Formula	Space group	Case	experiment	Theory	Remark	Result
Ba3O6RbTa	R-3c, No. 167	-	-	r2SCAN0	-	computed minimum direct band gap 6.13 eV; ρ 6.61 g/cm³; energy relative to competing phases -4 meV/atom
AsAu2Ge3In	Pmma, No. 51	-	-	r2SCAN meta-GGA	-	magnetic moment 0.00 Bohr magnetons per atom
AlN4PZn2	Pc, No. 7	-	-	HSE06 hybrid DFT	-	E_f -0.78 eV atom⁻¹
Au2CaTe2	P-3m1, No. 164	-	-	r2SCAN+rVV10	-	magnetic moment 0.00 Bohr magnetons per atom
RhPdAuIn2	P2/m	-	-	r2SCAN+rVV10	-	ρ 12.51 g/cm³; energy relative to competing phases 22 meV/atom; atomization energy per atom 4.31 eV atom⁻¹; density of states at the Fermi level 0.39 per eV per atom
Ga5In7Sn3Zr5	F222, No. 22	-	-	r2SCAN meta-GGA	-	ρ 7.90 g/cm³; energy relative to competing phases 37 meV/atom; atomization energy per atom 3.84 eV atom⁻¹; density of states at the Fermi level 0.22 per eV per atom
Al8Ca4IrLa4Pd31	Pmmm, No. 47	-	-	r2SCAN meta-GGA	-	atomic volume 16.6 Å3/atom
O8TeZr3(210) slab	P-1, No. 2	-	-	r2SCAN meta-GGA	-	surface energy per unit area 0.83 J m⁻²
Ba2Cs2O4Sr(0001) slab	P-3m1, No. 164	-	-	band alignment in G0W0 (on r2SCAN's bands)	-	ionization energy (G0W0) 2.76 eV; EA (G0W0, most stable surface) -0.29 eV
As2O8Sr3	R-3m, No. 166	-	-	r2SCAN+rVV10	-	ρ 5.04 g/cm³; energy relative to competing phases -174 meV/atom; atomization energy per atom 5.26 eV atom⁻¹
Ba4Bi2S7	R-3m, No. 166	-	-	r2SCAN+rVV10	-	ρ 5.10 g/cm³; energy relative to competing phases 99 meV/atom; atomization energy per atom 4.33 eV atom⁻¹
K2Li6ThTe6	R-3	-	-	r2SCAN+rVV10	-	modulus of rigidity 18 GPa; E-modulus 44 GPa
GeNiSm	Pnma, No. 62	spin polarisation off	-	r2SCAN meta-GGA	-	atomic volume 18.4 Å3/atom
Cu3NaO12Ti4	Im-3, No. 204	-	-	r2SCAN meta-GGA	-	atomic volume 9.9 Å3/atom
Ni2Si	P-3m1, No. 164	-	Ni2Si (Pnma): density 7.4 g/cm³ (300 K)	r2SCAN meta-GGA	-	ρ 7.45 g/cm³; energy relative to competing phases 131 meV/atom; atomization energy per atom 5.06 eV atom⁻¹; density of states at the Fermi level 0.50 per eV per atom
Al3O6V	Pna2_1, No. 33	-	-	r2SCAN+U	-	computed Eg 1.71 eV
AuKSrTe	P4/mmm, No. 123	-	-	HSE06 hybrid DFT	-	computed minimum direct band gap 2.37 eV
GePd8	I4/mmm, No. 139	-	-	r2SCAN meta-GGA	-	E_f -0.17 eV atom⁻¹
NbO12WY5(001) slab	C2, No. 5	-	-	r2SCAN meta-GGA	-	surface energy per unit area 1.58 J m⁻²
ClCrO	Pmmn, No. 59	-	density 3.5 g/cm³	r2SCAN+U+rVV10	-	ρ 3.62 g/cm³; energy relative to competing phases 24 meV/atom
HgN2O6	P-3, No. 147	-	-	r2SCAN+D4	-	magnetic moment 0.00 Bohr magnetons per atom
Au22Cu6K7(001) slab	C2/m, No. 12	-	-	r2SCAN meta-GGA	-	surface energy per unit area 0.17 J m⁻²
BeF4Sr	I4_1/a, No. 88	-	-	r2SCAN meta-GGA	-	bulk modulus B 82 GPa
TiAs	P63/mmc	-	-	r2SCAN meta-GGA	-	ρ 5.89 g/cm³; energy relative to competing phases 44 meV/atom; atomization energy per atom 4.79 eV atom⁻¹; density of states at the Fermi level 0.70 per eV per atom
Ca7Ta16TeO48	Cm	(010) surface	-	r2SCAN meta-GGA	-	surface energy per unit area 0.90 J m⁻²
K6O13Ta4	P4/mmm, No. 123	-	-	HSE06 hybrid DFT	-	computed Eg 1.17 eV
Cs2PtTe2	C2/m, No. 12	-	-	HSE06, on the structure from r2SCAN+rVV10, of the electrons alone, at long wavelengths	-	n_HSE06 2.448; optical birefringence from the HSE06 hybrid functional 0.877
Mg2C3	C2/m	(20-1) surface	-	the study of adsorption in HSE06 (starting from r2SCAN's structures)	-	HSE06 ΔE_ads(O) 0.25 eV; HSE06 ΔE_ads(S) -0.70 eV; E_ads(O) − E_ads(S) (HSE06) 0.95 eV
HfOs2Sc(100) slab	Fm-3m, No. 225	-	-	r2SCAN meta-GGA	-	surface energy per unit area 2.88 J m⁻²
Os3PdPtRu5(0001) slab	R-3m, No. 166	-	-	r2SCAN meta-GGA	on (0001), with the saddle 0.22 eV below the gas	dissociative adsorption barrier of gas-phase H2 (r2SCAN) 0 eV
HfO4Sn2	P2_1/c, No. 14	-	-	r2SCAN+rVV10	-	modulus of rigidity 46 GPa; E-modulus 111 GPa
Cu2NdO4	C2/c, No. 15	-	-	r2SCAN meta-GGA	4f moments left out	maximum local magnetic moment 0.56 μB; saturation magnetization 0.00 T; energy gain of the FM state over the most stable alternative spin configuration -2 meV per magnetic atom